{"compound": "AlRhLa3", "space_group": "C2/m", "method": "DFT (r2SCAN)", "colour CIELAB (L*)": 80, "colour CIELAB (a*)": -2, "colour CIELAB (b*)": 5, "colour CIELAB (C*)": 5}
{"compound": "Ru3MoTi4", "space_group": "P4/mmm", "method": "DFT (r2SCAN)", "colour CIELAB (L*)": 81, "colour CIELAB (a*)": 0.00, "colour CIELAB (b*)": 2, "colour CIELAB (C*)": 3}
{"compound": "Al7CuLa2", "space_group": "P4mm", "method": "DFT (r2SCAN)", "colour CIELAB (L*)": 82, "colour CIELAB (a*)": 1, "colour CIELAB (b*)": 1, "colour CIELAB (C*)": 1}
{"compound": "Ga3Pd4NiSr2", "space_group": "P-4m2", "method": "DFT (r2SCAN)", "colour CIELAB (L*)": 82, "colour CIELAB (a*)": 0.00, "colour CIELAB (b*)": 8, "colour CIELAB (C*)": 8}
{"compound": "CaPd4Au8", "space_group": "I4/mmm", "method": "DFT (r2SCAN)", "colour CIELAB (L*)": 77, "colour CIELAB (a*)": 0.00, "colour CIELAB (b*)": 2, "colour CIELAB (C*)": 2}
{"compound": "Al2Th2C3", "space_group": "Pnnm", "method": "DFT (r2SCAN)", "colour CIELAB (L*)": 74, "colour CIELAB (a*)": 0.00, "colour CIELAB (b*)": -1, "colour CIELAB (C*)": 1}
{"compound": "Zn2Au2Y3Si4", "space_group": "Immm", "method": "DFT (r2SCAN)", "colour CIELAB (L*)": 75, "colour CIELAB (a*)": 0.00, "colour CIELAB (b*)": 1, "colour CIELAB (C*)": 1}
{"compound": "Bi2In3Mg4", "space_group": "P-1", "method": "r2SCAN+rVV10", "colour CIELAB (L*)": 90, "colour CIELAB (a*)": 1, "colour CIELAB (b*)": 1, "colour CIELAB (C*)": 1}